We ran HSE06 on r2SCAN geometries on an O atom (bonded to 4 In; 3.67 Å from the defect) at interstitial H (charge -1; as H on metal; nearest metals Zn at 1.8 Å, In at 2.0 Å, In at 2.1 Å, Zn at 2.9 Å and Zn at 2.9 Å) in amorphous In-Zn mixed oxide with a molar In-to-Zn ratio of 1:2 (remark: such values missed their lab check; a learned potential made the glass; usually not the lowest form at this charge; includes a lasting rearrangement of the glass; the sign means little, as η is near 1) and found that its C_Q (e²qQ/h) of ¹⁷O is 1.33 MHz. We ran HSE06 on r2SCAN geometries on an O atom (bonded to 3 Ga; 3.60 Å from the defect) at interstitial H (charge -1; as H on metal; nearest metals Zn at 1.6 Å, Zn at 2.0 Å, Zn at 3.2 Å, Ga at 3.2 Å and Zn at 3.5 Å) in amorphous Ga-Zn mixed oxide with a molar Ga-to-Zn ratio of 1:1 (remark: such values missed their lab check; a learned potential made the glass; usually not the lowest form at this charge) and found that its C_Q (e²qQ/h) of ¹⁷O is 6.42 MHz. When an O atom (bonded to 2 Ga and 1 Zn; 3.78 Å from the defect) at an O vacancy holding two H (charge +2; as one H on metal and a hydroxyl; the missing O was bonded to 1 In, 1 Ga and 1 Zn; nearest metals Ga at 2.0 Å, In at 2.2 Å, Zn at 2.2 Å, Ga at 3.2 Å and Ga at 3.8 Å) in amorphous In-Ga-Zn oxide (In:Ga:Zn = 1:4:1) is calculated with LAK on r2SCAN geometries (remark: such values missed their lab check; a learned potential made the glass; the sign means little, as η is near 1), the C_Q (e²qQ/h) of ¹⁷O is 5.20 MHz. When an O atom (bonded to 2 In and 1 Ga at 1.81 to 2.22 Å) in amorphous In-Ga mixed oxide with a molar In-to-Ga ratio of 1:2 (quenched sample no. 6, free of defects) is calculated with HSE06 on r2SCAN geometries (remark: such values missed their lab check; a learned potential made the glass), the C_Q (e²qQ/h) of ¹⁷O is 5.76 MHz.